Within r²SCAN, Y4C3 (I-43d) is found to have a largest component of the Pockels tensor of 8.39 pm/V, a (n³r)_max of 427 pm/V, a largest electro-optic n³r normalised to the permittivity along the field of 5.23 pm/V and a real part of the refractive index of 3.706.